First-principles data

Q: What does r2SCAN give for a (211)-oriented PbPd3 surface [Pm-3m]?
A: The work function is 4.39 eV.

Task: estimate the r2SCAN result for IrAl2 [Pnma].
Answer: volume 14.8 Å³/atom

Q: What does RPBE give for a (010)-oriented CdHg2Te3 surface [Cc] (remark: relaxed again to a volume 11% larger than its try's)?
A: The adsorption energy of H by RPBE is 1.05 eV.

Task: estimate the r2SCAN+rVV10 result for NiSc3Si3 [C2/m].
Answer: volume 16.6 Å³/atom

Task: estimate the r2SCAN result for AgSc4S2 [Cmcm].
Answer: volume 19.9 Å³/atom

Q: What does r2SCAN+rVV10 give for the (100) surface of La2W2O9 [P-1] (remark: about 0.8 eV more on a face of like energy)?
A: The semilocal electron affinity is 3.23 eV and the semilocal ionisation energy is 6.66 eV.

Q: What does r2SCAN, against HSE06's band edges give for Zn on Ga's site in beta-Ga2O3 [C2/m]?
A: The defect's deepest level, from the nearer band edge is 1.47 eV and the height of Zn's acceptor level above the valence-band top is 1.47 eV.

Task: estimate the r2SCAN result for Ga2Y3Li [P-3m1].
Answer: volume 23.2 Å³/atom